{"compound": "Cs3NaPb4", "space_group": "P21/m", "system": "Sn substituting for Pb (5-fold site), 1 in 16", "method": "r²SCAN", "lattice constant a [Å]": 7.451, "lattice constant b [Å]": 11.13, "lattice constant c [Å]": 9.493, "mean distance from the doped site to its 5 nearest neighbours [Å]": 3.154, "change in volume per atom [%]": -0.279}
{"compound": "GeSi7", "space_group": "P2/c", "system": "C on the Ge site, site fraction 1/4", "method": "r²SCAN", "lattice constant a [Å]": 7.623, "lattice constant b [Å]": 5.390, "lattice constant c [Å]": 8.521, "mean distance from the doped site to its 4 nearest neighbours [Å]": 1.993, "change in volume per atom [%]": -4.264}
{"compound": "HfZr3CN3", "space_group": "P4mm", "method": "r²SCAN", "lattice constant a [Å]": 3.254, "lattice constant c [Å]": 9.215}
{"compound": "Ta2CN", "space_group": "P-6m2", "system": "Ti substituting for Ta (site 1 of 4), 4.17% Ti", "method": "r²SCAN", "lattice constant a [Å]": 2.989, "lattice constant c [Å]": 22.89, "mean distance from the doped site to its 6 nearest neighbours [Å]": 2.219, "change in volume per atom [%]": -0.337}
{"compound": "stannite-type Cu2HgSnSe4", "system": "Ga on the Sn site, site fraction 1/4", "method": "r²SCAN", "lattice constant a [Å]": 5.814, "lattice constant c [Å]": 11.48, "mean distance from the doped site to its 4 nearest neighbours [Å]": 2.435, "change in volume per atom [%]": -1.755}
{"compound": "Fr2Te3", "space_group": "Cmc21", "method": "HSE06", "lattice constant a [Å]": 8.814, "lattice constant b [Å]": 12.61, "lattice constant c [Å]": 8.933, "density [g/cm³]": 5.547, "mean distance to the nearest neighbour [Å]": 3.232, "shortest distance between two atoms [Å]": 2.764}
{"compound": "K2FeGeTe4", "space_group": "I-42m", "system": "Ga substituting for Fe, 1 in 4", "method": "r²SCAN", "lattice constant a [Å]": 8.599, "lattice constant c [Å]": 7.102, "mean distance from the doped site to its 4 nearest neighbours [Å]": 2.661, "change in volume per atom [%]": -0.220}
{"compound": "Au6AgSn5", "space_group": "Pm", "system": "Zn on the Ag site, site fraction 1/4", "method": "r²SCAN", "lattice constant a [Å]": 4.208, "lattice constant b [Å]": 5.665, "lattice constant c [Å]": 11.41, "mean distance from the doped site to its 6 nearest neighbours [Å]": 2.714, "change in volume per atom [%]": -0.286}
{"compound": "SrB6", "space_group": "Pm-3m", "system": "K substituting for Sr, 1 in 8", "method": "r²SCAN", "lattice constant a [Å]": 4.193, "mean distance from the doped site to its 24 nearest neighbours [Å]": 3.086, "change in volume per atom [%]": 0.160}
{"compound": "Sr2Ca3LaTe6", "space_group": "C2/m", "method": "r²SCAN", "lattice constant a [Å]": 20.03, "lattice constant b [Å]": 4.582, "lattice constant c [Å]": 9.209}
{"compound": "Sc2Te3", "space_group": "P-1", "method": "GGA-PBEsol", "lattice constant a [Å]": 4.039, "lattice constant b [Å]": 7.124, "lattice constant c [Å]": 10.23}
{"compound": "Mg2VO4", "space_group": "Fd-3m", "system": "Cl on the O site, doped with 6.25% chlorine", "method": "r²SCAN", "lattice constant a [Å]": 8.456, "mean distance from the doped site to its nearest neighbour [Å]": 2.301, "change in volume per atom [%]": 4.686}
{"compound": "MgZn6O7", "space_group": "I-4m2", "system": "Al on the Zn site (site 1 of 3), doped with 16.7% aluminum", "method": "r²SCAN", "lattice constant a [Å]": 3.208, "lattice constant c [Å]": 32.21, "mean distance from the doped site to its 4 nearest neighbours [Å]": 1.830, "change in volume per atom [%]": 0.380}
{"compound": "In4Sn", "space_group": "P4/nbm", "method": "r²SCAN", "lattice constant a [Å]": 6.505, "lattice constant c [Å]": 6.588, "density [g/cm³]": 6.886, "mean distance to the nearest neighbour [Å]": 3.078, "shortest distance between two atoms [Å]": 3.074}
{"compound": "AlB2-type TaB2", "system": "Hf on the Ta site, site fraction 1/8", "method": "r²SCAN", "lattice constant a [Å]": 3.095, "lattice constant c [Å]": 3.325, "mean distance from the doped site to its 12 nearest neighbours [Å]": 2.450, "change in volume per atom [%]": 0.892}
{"compound": "A15 Mo3Si", "space_group": "Pm-3n", "system": "Pd on the Si site, doped with 25% palladium", "method": "r²SCAN", "lattice constant a [Å]": 4.908, "mean distance from the doped site to its 12 nearest neighbours [Å]": 2.768, "change in volume per atom [%]": 1.392}